crystal, symmetry, method, result
BiSc₅Se₄, Immm, r²SCAN, unscreened Drude plasma energy 4.33 eV; minimum unscreened plasma energy over polarizations 3.35 eV; energy of the lowest-lying plasmon 18.01 eV; fraction of incident sunlight absorbed by an opaque specimen 51 %; visible light transmission (VLT) through a 10 nm film 60 %; hyperbolic bandwidth 0.00 eV
Mg5Ru, C2/m, r²SCAN, unscreened Drude plasma energy 4.48 eV; minimum unscreened plasma energy over polarizations 3.89 eV; energy of the lowest-lying plasmon 11.86 eV; fraction of incident sunlight absorbed by an opaque specimen 39 %; visible light transmission (VLT) through a 10 nm film 20 %; hyperbolic bandwidth 0.00 eV
Sr₂MgAu₃Ga₄, P-4m2, r²SCAN, unscreened Drude plasma energy 5.29 eV; minimum unscreened plasma energy over polarizations 4.36 eV; energy of the lowest-lying plasmon 12.45 eV; LSPR quality factor −ε′/ε″ (λ = 633 nm) 0.51; fraction of incident sunlight absorbed by an opaque specimen 33 %; visible light transmission (VLT) through a 10 nm film 32 %
Cr5B2P, I4/mcm, r²SCAN, unscreened Drude plasma energy 2.86 eV; minimum unscreened plasma energy over polarizations 2.73 eV; fraction of incident sunlight absorbed by an opaque specimen 42 %; visible light transmission (VLT) through a 10 nm film 19 %; average imaginary part of the interband relative permittivity (800–2500 nm) 45
Y₂RuIn₃, P6₃/mmc, r²SCAN, unscreened Drude plasma energy 2.11 eV; minimum unscreened plasma energy over polarizations 1.98 eV; energy of the lowest-lying plasmon 13.04 eV; fraction of incident sunlight absorbed by an opaque specimen 46 %; visible light transmission (VLT) through a 10 nm film 24 %; hyperbolic bandwidth 0.00 eV
La₆MgTe₈, Fm-3m, r²SCAN+rVV10, unscreened Drude plasma energy 3.48 eV; energy of the lowest-lying plasmon 12.27 eV; fraction of incident sunlight absorbed by an opaque specimen 69 %; visible light transmission (VLT) through a 10 nm film 79 %; average imaginary part of the interband relative permittivity (800–2500 nm) 2.0
SrZn7Al5, Imm2, r²SCAN, unscreened Drude plasma energy 5.61 eV; minimum unscreened plasma energy over polarizations 4.73 eV; energy of the lowest-lying plasmon 13.16 eV; LSPR quality factor −ε′/ε″ (λ = 633 nm) 0.76; fraction of incident sunlight absorbed by an opaque specimen 22 %; visible light transmission (VLT) through a 10 nm film 12 %
La₄Pt, I4/m, r²SCAN, unscreened Drude plasma energy 2.74 eV; minimum unscreened plasma energy over polarizations 2.66 eV; energy of the lowest-lying plasmon 10.69 eV; LSPR quality factor −ε′/ε″ (λ = 633 nm) 0.43; fraction of incident sunlight absorbed by an opaque specimen 36 %; visible light transmission (VLT) through a 10 nm film 23 %
AcCd5, P6/mmm, r²SCAN, unscreened Drude plasma energy 4.37 eV; minimum unscreened plasma energy over polarizations 4.06 eV; energy of the lowest-lying plasmon 8.64 eV; LSPR quality factor −ε′/ε″ (λ = 633 nm) 0.20; fraction of incident sunlight absorbed by an opaque specimen 33 %; visible light transmission (VLT) through a 10 nm film 15 %
Ta₂V₃Ge, P6₃/mmc, r²SCAN, unscreened Drude plasma energy 3.16 eV; minimum unscreened plasma energy over polarizations 2.88 eV; energy of the lowest-lying plasmon 9.75 eV; LSPR quality factor −ε′/ε″ (λ = 633 nm) 0.10; fraction of incident sunlight absorbed by an opaque specimen 40 %; visible light transmission (VLT) through a 10 nm film 19 %
Sc₂TaWC₄, P2/m, r²SCAN, unscreened Drude plasma energy 4.91 eV; minimum unscreened plasma energy over polarizations 4.67 eV; energy of the lowest-lying plasmon 22.17 eV; fraction of incident sunlight absorbed by an opaque specimen 52 %; visible light transmission (VLT) through a 10 nm film 29 %; hyperbolic bandwidth 0.00 eV
Hf2NiP, P21/m, r²SCAN, unscreened Drude plasma energy 3.23 eV; minimum unscreened plasma energy over polarizations 2.06 eV; energy of the lowest-lying plasmon 19.30 eV; fraction of incident sunlight absorbed by an opaque specimen 48 %; visible light transmission (VLT) through a 10 nm film 34 %; hyperbolic bandwidth 0.00 eV
CaIrGe, P21/c, r²SCAN, unscreened Drude plasma energy 2.55 eV; minimum unscreened plasma energy over polarizations 1.88 eV; energy of the lowest-lying plasmon 14.32 eV; fraction of incident sunlight absorbed by an opaque specimen 49 %; visible light transmission (VLT) through a 10 nm film 33 %; hyperbolic bandwidth 0.00 eV
Sr₄PdPt, I4₁/amd, r²SCAN, unscreened Drude plasma energy 1.76 eV; energy of the lowest-lying plasmon 5.37 eV; LSPR quality factor −ε′/ε″ (λ = 633 nm) 0.88; fraction of incident sunlight absorbed by an opaque specimen 42 %; visible light transmission (VLT) through a 10 nm film 49 %; hyperbolic bandwidth 0.00 eV
HfSbAs, P4/nmm, r²SCAN, unscreened Drude plasma energy 4.80 eV; minimum unscreened plasma energy over polarizations 2.55 eV; energy of the lowest-lying plasmon 18.59 eV; fraction of incident sunlight absorbed by an opaque specimen 45 %; visible light transmission (VLT) through a 10 nm film 19 %; hyperbolic bandwidth 0.00 eV
K₃Sb₂, C2/c, r²SCAN+rVV10, unscreened Drude plasma energy 1.50 eV; minimum unscreened plasma energy over polarizations 1.33 eV; energy of the lowest-lying plasmon 0.96 eV; width of the transparent window on the high-energy side of the plasmon 0.51 eV; fraction of incident sunlight absorbed by an opaque specimen 76 %; visible light transmission (VLT) through a 10 nm film 81 %